r2SCAN predicts that V3P2 (space group P4/m) has a distance between the nearest vanadium and phosphorus atoms of 2.31 Å. r2SCAN predicts that ZrAl2Si (space group I-4m2) has a V/N of 16.4 Å³/atom. r²SCAN+rVV10 gives KErS2 (space group R-3m) an unsigned quadrupole coupling constant (QCC) of S of 0.179 MHz and a position of the highest-frequency peak in the sulfur NQR spectrum of 0.090 MHz. r²SCAN+rVV10 predicts that C3H9B3Cl9N3Si3 (space group R3c) has an in-plane (ab) electron effective mass of 0.75 m_e and an electron effective mass along the c axis of 0.86 m_e. r2SCAN predicts that Ca2MgO3 (space group Immm) has a G of 87.0 GPa, a modulus of elasticity in tension of 212 GPa, a Poisson ratio of 0.22, a crystal density of 3.42 g/cc, a bulk modulus of 127 GPa and a universal anisotropy index (5G_V/GR + KV/KR − 6) of 0.03. r²SCAN+rVV10 shifted to the HSE06 gap gives C4H4CoN2O10V4 (space group P21/m) a n (E ∥ b, λ = 589 nm) of 2.98, a refractive index at 589 nm nearly normal to the ab plane of 2.40 and a refractive index n at 7° from [100] (λ = 589 nm) of 2.47. r2SCAN gives Zr4Ru3Cu (space group Pmmm) an unscreened plasma frequency of 4.35 eV, an RMS Fermi velocity of 5.03 ×10⁵ m/s, a bulk resistivity × electron mean free path of 14.2 ×10⁻¹⁶ Ω m², a lowest Drude plasma frequency of 3.50 eV, a maximum Drude plasma frequency of 4.76 eV and a resistivity scaling figure of merit ρλ for the best axis of 11.9 ×10⁻¹⁶ Ω m². r2SCAN gives BaZn2Ga2 (space group P4/nmm) a distance between the nearest zinc and gallium atoms of 2.62 Å and a distance between the nearest barium and zinc atoms of 3.43 Å. r2SCAN predicts that Y6ScPd3 (space group Cmc21) has an electric field gradient (EFG) Vzz at scandium nuclei of -2.19 ×10²¹ V/m², a scandium electric field gradient (EFG) asymmetry parameter of 0.05, an unsigned quadrupole coupling constant (QCC) of Sc of 11.6 MHz and a position of the highest-frequency peak in the scandium NQR spectrum of 2.49 MHz. r²SCAN+rVV10 gives Ba2PF (space group P3m1) a stiffness coefficient c11 of 51.6 GPa, a stiffness coefficient c12 of 18.9 GPa, a stiffness coefficient c13 of 21.6 GPa, a stiffness coefficient c33 of 46.9 GPa, a stiffness coefficient c44 of 6.8 GPa and a stiffness coefficient c14 of 2.5 GPa. r²SCAN+rVV10 shifted to the HSE06 gap gives C9H6O4 (space group P21/c) a refractive index n (λ → ∞) of 1.81, an electronic part of the relative permittivity (εel) of 3.28, an optical constant n at 589 nm of 1.87, a static electronic birefringence of 0.414, a Δn at 589 nm of 0.479 and an Abbe number (νd) of 16. r²SCAN+rVV10 gives Ba3PAt2 (space group C2/m) a ΔEf of -1.54 eV/atom.